Within PET-OMAD-S (machine-learned potential), HfZr2AlC4 (Pmmm) is found to have an E_f of -0.5 eV/atom.
Within DFT (r2SCAN), Zr2Co2Sn (Cmmm) is found to have an E_f of -0.3 eV/atom.
Within DFT (r2SCAN), Mo2H (I41/amd) (remark: doubtful) is found to have a ρph(300 K) in the ab plane of 83.61 μΩ cm, a 300 K lattice-scattering resistivity along c of 98.60 μΩ cm, a λ of 2.131 and an electron mean free path (EMFP) at 300 K of 1.202 nm.
Within DFT (r2SCAN), Ti5VNiPd (Pmm2) (+4.5% biaxial strain in the (100) plane) is found to have a lowest optical phonon frequency at Γ (imaginary shown as negative) of 128.1 cm-1.